Calculated properties

Q: What does RPBE on r2SCAN geometries give for Na dissolved in ZrN in Fm3̄m, #225 (rich conditions defined by equilibrium with the elemental solids or by vacancy formation energies falling to zero, other intermetallic or compound phases disregarded) (remark: the same calculation in r2SCAN missed its lab check)?
A: The equilibrium activation energy Q for diffusion via Zr vacancies in the Zr-rich limit, measured from its lowest-energy site is 5.59 eV and the activation energy for Zr-vacancy-mediated diffusion at equilibrium under N-rich conditions, referenced to the most stable site is 3.62 eV.